DFT results

Crystal  Space group  System  Method  Remark  Result
MoReTe4  P-6m2  3 GPa  GGA-PBE  doubtful  total magnetic moment per atom 0.08 Bohr magnetons per atom
Ga2AlAs3  P3m1  -  GGA-PBE  -  polycrystalline shear modulus in the Voigt-Reuss-Hill approximation 39.99 GPa; E_VRH 99.44 GPa; elastic constant C11 125.1 GPa; elastic constant C12 38.70 GPa; elastic constant C13 30.38 GPa